DFT results

Po₃TeSe₈ in #10 / PET-MAD-S 1.6+D3(BJ) (machine-learned potential) / E_f -0.13 eV per atom
ZrSHCl in #160, uniaxial [11̄00] strain of -2.4% / PET-OMat-S+D3(BJ) (machine-learned potential) / E(ε) − E(0) 5.132 meV atom⁻¹ / uniaxial tensile stress (negative in compression) -4.183 GPa